Computed values

With DSH, we obtain for PbSnO3 [R3c] a median of the optical transition energies of 8.633 eV.
With GGA-PBEsol, we obtain for chalcopyrite MgSiAs2 [I-42d] (-4.5% biaxial strain in the (100) plane) a median of the optical transition energies of 3.953 eV, a strain-induced change in total energy of 28.48 meV/atom and an avg. in-plane stress (+ = tension) of -4.481 GPa.